Simulation summary

Compound  Space group  System  Theory  E_surf [J/m²]  experimental value
(0001) rhombohedral Bi surface  R-3m  film thickness 15.5 Å  GGA-PBEsol  0.3  Bi (phase not stated): mean surface energy = 0.55 J/m² (523 K)
(010) baddeleyite-type HfO2 surface  -  film thickness 5.2 Å  CHGNet 0.3.0 (machine-learned potential)  1.9  -
(001) OsSSb surface  P21/c  film thickness 11.6 Å  GGA-PBEsol  1.4  -
PtNiSi2  P4mm  (110) surface, 6.9 Å film  MACE-MPA-0 (machine-learned potential)  0.9  -